Calculated properties

When Ti on Al's site near the interface of amorphous Al2O3 on amorphous InGa3Zn2O8 (0.0 Å into the amorphous InGa3Zn2O8 from interface 1, at a site bonded to 5 O) is calculated with r²SCAN (remark: one site in one model; shallow levels aren't counted), the thermodynamically stable charge state for all Fermi levels in the gap of amorphous InGa3Zn2O8 is 1 e.